| formula | space group | case | functional | remark | result |
|---|---|---|---|---|---|
| GeSi2 | No. 156 | - | r²SCAN+SOC | - | atomic volume 20.9 Å³/atom |
| N2NbZr | No. 59 | - | r²SCAN+D3(BJ) | - | atomic volume 11.3 Å³/atom |
| InPdSr | No. 187 | - | DFT-PBEsol | - | direction-averaged ρλ 12.24 10⁻¹⁶ Ω m²; resistivity–mean free path product in the basal plane 11.28 10⁻¹⁶ Ω m²; c-axis resistivity–mean free path product 14.76 10⁻¹⁶ Ω m²; VRH Poisson's ratio 0.411 |
| IrPtSn4 | P4/mmm | +0.8% biaxial strain in the (001) plane | SG4 | - | E_strain 1.567 meV atom⁻¹; mean in-plane stress σ∥ (positive = tensile) 1.501 GPa |
| Hg3S4Zn | No. 121 | - | optB88-vdW | - | formation energy -0.37 eV per atom |
| KTl2TaSe4 | I-42m | - | DFT-PBEsol | - | atomic volume 30.3 Å³/atom |
| Hg2Mg3O6Zn | No. 6 | - | DFT-HSE06 | - | highest phonon frequency at q = 0 for the cell used in the calculation 714.1 cm^-1; ΔE_mix vs. R-3m Zn2HgO3 and R-3m Mg2HgO3 -1.232 meV atom⁻¹ |
| BiF6Sc | No. 148 | - | DFT-HSE06 | doubtful | hole effective mass mh* harmonically averaged over directions 0.825 m₀ |
| PtRhTa | No. 44 | - | DFT-HSE06 | doubtful: it relaxed to a cell whose proportions differ from the given one's by over 8% | atomic volume 15.5 Å³/atom |
| InLu3S6 | No. 146 | - | r²SCAN+D3(BJ) | - | mean electronic dielectric constant ε∞ 6.271; orientationally averaged refractive index in the long-wavelength limit 2.504; birefringence (ne − no) -0.017 |
| GaMoN2 | No. 156 | - | RPA@r²SCAN | - | formation energy -0.13 eV per atom |
| CoF6Rb | No. 166 | - | DFT-PBEsol | - | magnetic moment per atom 0.25 Bohr magnetons per atom |